Simulation summary

rev-vdW-DF2 predicts that NO* dissociation into N* and O* on the Si-terminated (10-11) surface of hexagonal MoSi2 has a N-O distance in the transition state (breaking bond) of 1.80 Å, a magnitude of the transition state's imaginary frequency (rigid slab) of 390 cm-1, a net Bader charge on the adsorbate in the transition state of -2.49 e and a zero-point correction to the forward barrier of -0.03 eV.
r2SCAN gives Hf3Sb in I-4 a lattice constant a of 11.202 Å and a lattice constant c of 5.665 Å. When Hf3Sb (I-4) is measured, a = 11.19, c = 5.636 Å (Fe3P type, X-ray powder diffraction).
r²SCAN ΔSCF on r²SCAN+rVV10 geometries gives a C atom (bonded to 2 H and 2 C; C-C 1.52 Å) of intact adsorbed BuNH2 on clean Mo(110) surface (surface coverage 0.89 nm⁻²) (remark: not checked against measurements; the hole is probably overscreened in this small cell) a core-level C 1s binding-energy shift (relative to C bonded to 2 H and 2 C in gaseous BuNH2, 1.52 and 1.52 Å from its heavy neighbours, after adding the adsorbate-free surface's work function) of -0.76 eV and a final-state (screening) part of the C 1s shift (relative to C bonded to 2 H and 2 C in gaseous BuNH2, 1.52 and 1.52 Å from its heavy neighbours, after adding the adsorbate-free surface's work function) of -1.94 eV.
r²SCAN+rVV10 predicts that w-Al0.75Sc0.25N:La with La at 2.08% of cation sites (zero pressure, single Al35Sc12LaN48 SQS realization, uniform (no nucleation or domain walls) switching through the layered hexagonal structure) has a mean travel of the anions relative to the cations of 1.111 Å and an effective charge of an anion over its travel of -2.99 e.
r2SCAN gives w-Al0.83Sc0.17N:La with La at 2.08% of cation sites (fully relaxed, one Al39Sc8LaN48 SQS, lowest unconstrained polarization switching pathway found for 48 f.u.) (remark: not checked against measurements) a switching barrier of 69.2 meV per formula unit.
r2SCAN predicts that CoSi2 in Fm-3m (fluorite-type structure, in compression along [110], other stresses relaxed) (remark: past the first instability in r2SCAN) has a transverse strain (along [001], at 6% compressive strain) of 4.1 %, a transverse strain (along [001], at 8% compressive strain) of 5.5 %, a transverse strain (along [001], at 10% compressive strain) of 6.9 %, a transverse strain (along [001], at 12% compressive strain) of 8.0 %, a transverse strain (along [001], at 12.5% compressive strain) of 8.3 % and a transverse strain (along [001], at 13% compressive strain) of 8.6 %.
ωB97M-V//ωB97X-D3(BJ) predicts that the gas-phase dissociative ionization e⁻ + LaMe3 → LaMe2 + CH3⁺ + 2 e⁻ (remark: not checked against measurements) has a thermochemical threshold energy at 0 K of 12.55 eV.
r²SCAN on r²SCAN+rVV10 geometries predicts that a C atom (bonded to 3 H and Si; C-Si 1.88 Å) of intact adsorbed SiMe2(NMe2)2 on amorphous Al2O3 bearing 7.2 OH groups per square nanometer (surface coverage 0.90 nm⁻²) (remark: one small patch, and a learned potential made the glass; the surface is metastable, as it has a lower form) has a Bader charge of C (ground state) of -0.71 e, a Bader charge of C (with the core hole, counting its charge) of -1.37 e and an adsorbate's gain of Bader electrons with the core hole (which overstates the charge transfer) of 0.09.